According to r2SCAN meta-GGA, C15b Cu5Zr has an incompressibility of 156 GPa.

According to r2SCAN meta-GGA, OsTcTi2 in Fm-3m has a crystal density of 10.86 g/cm^3, a signed distance to the hull of all other phases (positive above) of -30 meV atom⁻¹, a cohesive energy per atom of 6.64 eV per atom and a DOS(E_F) of 0.77 per eV per atom.

At the r²SCAN+U level, Mn5Li11SbO18 in Cc shows a crystal density of 4.14 g/cm^3 and a signed distance to the hull of all other phases (positive above) of 21 meV atom⁻¹.

At the HSE06 hybrid DFT level, BiIrS in Pca21 shows a theoretical minimum direct energy gap of 1.69 eV.